Calculated properties

DFT (r2SCAN) predicts that Sr₃Ag₃Au₈ in Immm has a shortest Au–Au bond length of 2.72 Å, an Ag–Au nearest-neighbor distance of 2.75 Å and a Sr–Au nearest-neighbor distance of 3.24 Å.

DFT (r2SCAN) gives HfZr4TiSi4 in P4/m a shortest Si–Si bond length of 2.45 Å, a Zr–Si nearest-neighbor distance of 2.73 Å, a Ti–Si nearest-neighbor distance of 2.75 Å and a Hf–Si nearest-neighbor distance of 2.77 Å.

DFT (r2SCAN) predicts that MgZr₂Pd₉ in P4/mmm has a Zr–Pd nearest-neighbor distance of 2.76 Å, a shortest Pd–Pd bond length of 2.80 Å and a Mg–Pd nearest-neighbor distance of 2.81 Å.

DFT (r2SCAN) gives ZrTl in P4/mmm a Zr–Tl nearest-neighbor distance of 3.15 Å.

DFT (r2SCAN) gives Ba₂Pt₃ZnGa₄ in P-4m2 a Pt–Ga nearest-neighbor distance of 2.59 Å, a Zn–Ga nearest-neighbor distance of 2.60 Å and a Ba–Ga nearest-neighbor distance of 3.44 Å.

r2SCAN+rVV10 gives C₁₀H₄Br₄N₂ in Cc a C–H nearest-neighbor distance of 1.08 Å, a C–N nearest-neighbor distance of 1.32 Å, a shortest C–C bond length of 1.38 Å and a C–Br nearest-neighbor distance of 1.90 Å.

DFT (r2SCAN) predicts that La₂Co₃RuP₄ in P-4m2 has a Co–P nearest-neighbor distance of 2.26 Å, a Ru–P nearest-neighbor distance of 2.38 Å and a La–P nearest-neighbor distance of 3.01 Å.

r2SCAN+rVV10 predicts that ordered RbI₀.₅Br₁.₅ in P4₂/nmc has an I–Br nearest-neighbor distance of 2.77 Å, a Rb–Br nearest-neighbor distance of 3.38 Å and a shortest Br–Br bond length of 3.41 Å.

r2SCAN+rVV10 gives InV4Te8 in F-43m a V–Te nearest-neighbor distance of 2.68 Å and an In–Te nearest-neighbor distance of 2.74 Å.

DFT (r2SCAN) gives Zr₃Co₈Ga in P3m1 a shortest Co–Co bond length of 2.38 Å, a Zr–Co nearest-neighbor distance of 2.76 Å and a Co–Ga nearest-neighbor distance of 2.80 Å.

DFT (r2SCAN) gives Sc₂CuSe in Cmcm a shortest Cu–Cu bond length of 2.56 Å and a Sc–Se nearest-neighbor distance of 2.71 Å.

r2SCAN+rVV10 predicts that KLiSrCl4 in P21/m has a Li–Cl nearest-neighbor distance of 2.26 Å, a Sr–Cl nearest-neighbor distance of 2.89 Å and a K–Cl nearest-neighbor distance of 3.07 Å.

DFT (r2SCAN) gives CsAc(SeO4)2 in P-3 a Se–O nearest-neighbor distance of 1.62 Å, an Ac–O nearest-neighbor distance of 2.49 Å and a Cs–O nearest-neighbor distance of 3.36 Å.

DFT (r2SCAN) predicts that CaTiGeO₅ in C2/c has a Ge–O nearest-neighbor distance of 1.75 Å, a Ti–O nearest-neighbor distance of 1.88 Å and a Ca–O nearest-neighbor distance of 2.30 Å.

DFT (r2SCAN) gives Mg₆IrPt₂ in P-3m1 a Mg–Ir nearest-neighbor distance of 2.54 Å and a Mg–Pt nearest-neighbor distance of 2.66 Å.

r2SCAN+rVV10 predicts that Na3ScSb2Se6 in C2/m has a Sc–Se nearest-neighbor distance of 2.74 Å, a Sb–Se nearest-neighbor distance of 2.86 Å and a Na–Se nearest-neighbor distance of 2.96 Å.

r2SCAN+rVV10 predicts that C₁₆H₁₆N₂O₂Pd in P2₁/c has a H–C nearest-neighbor distance of 1.08 Å, a C–O nearest-neighbor distance of 1.29 Å, a N–C nearest-neighbor distance of 1.35 Å and a Pd–O nearest-neighbor distance of 1.99 Å.

DFT (r2SCAN) predicts that NiPt₃Cu₄ in Immm has a shortest Cu–Cu bond length of 2.55 Å, a Pt–Cu nearest-neighbor distance of 2.57 Å and a Ni–Pt nearest-neighbor distance of 2.63 Å.

r2SCAN+rVV10 predicts that Rb₃Cu₂Br₅Cl₂ in I4/mmm has a Cu–Cl nearest-neighbor distance of 2.37 Å, a Cu–Br nearest-neighbor distance of 2.56 Å, a Rb–Cl nearest-neighbor distance of 3.23 Å and a Rb–Br nearest-neighbor distance of 3.45 Å.

DFT (r2SCAN) predicts that CaNiCuGe₂ in I-4m2 has a Cu–Ge nearest-neighbor distance of 2.38 Å, a Ni–Ge nearest-neighbor distance of 2.38 Å and a Ca–Ge nearest-neighbor distance of 3.17 Å.

DFT (r2SCAN) predicts that Mg2Rh5GeP2 in P4/mbm has a Rh–P nearest-neighbor distance of 2.32 Å, a Mg–P nearest-neighbor distance of 2.61 Å and a Rh–Ge nearest-neighbor distance of 2.64 Å.

DFT (r2SCAN) predicts that CaCu2 in Imma has a shortest Cu–Cu bond length of 2.49 Å and a Ca–Cu nearest-neighbor distance of 2.95 Å.

DFT (r2SCAN) gives Sc₅Ru₄Pd in P4/mmm a Sc–Ru nearest-neighbor distance of 2.71 Å and a Sc–Pd nearest-neighbor distance of 2.85 Å.

r2SCAN+rVV10 predicts that RbCuAmS₃ in Cmcm has a Cu–S nearest-neighbor distance of 2.27 Å, an Am–S nearest-neighbor distance of 2.69 Å and a Rb–S nearest-neighbor distance of 3.31 Å.

r2SCAN+rVV10 predicts that AgTaBr₆ in C2/m has a Ta–Br nearest-neighbor distance of 2.50 Å and an Ag–Br nearest-neighbor distance of 2.80 Å.

DFT (r2SCAN) predicts that ordered TiGe₁.₅Si₀.₅ in C222₁ has a Ge–Si nearest-neighbor distance of 2.56 Å, a Ti–Ge nearest-neighbor distance of 2.60 Å and a Ti–Si nearest-neighbor distance of 2.60 Å.

DFT (r2SCAN) gives Mg2Ni3Si in P63/mmc a Ni–Si nearest-neighbor distance of 2.34 Å and a Mg–Ni nearest-neighbor distance of 2.70 Å.

DFT (r2SCAN) gives Mg₁₇Al₁₁Ge in Cm an Al–Ge nearest-neighbor distance of 2.66 Å, a shortest Al–Al bond length of 2.67 Å, a Mg–Ge nearest-neighbor distance of 2.84 Å, a Mg–Al nearest-neighbor distance of 2.87 Å and a shortest Mg–Mg bond length of 3.02 Å.

r2SCAN+U+rVV10 gives CsCo₂PuCl₈ in R32 a Co–Cl nearest-neighbor distance of 2.20 Å, a Pu–Cl nearest-neighbor distance of 2.74 Å and a Cs–Cl nearest-neighbor distance of 3.66 Å.

r2SCAN+rVV10 predicts that PdPtTe3 in R-3 has a Pt–Te nearest-neighbor distance of 2.69 Å and a Pd–Te nearest-neighbor distance of 2.71 Å.

DFT (r2SCAN) predicts that K₃Al₄(PO₄)₂F₉ in P2₁/m has a P–O nearest-neighbor distance of 1.53 Å, an Al–F nearest-neighbor distance of 1.77 Å and a K–F nearest-neighbor distance of 2.65 Å.

DFT (r2SCAN) gives Zr₆RuRh in I4/mmm a Zr–Rh nearest-neighbor distance of 2.83 Å, a Zr–Ru nearest-neighbor distance of 2.83 Å and a shortest Zr–Zr bond length of 3.13 Å.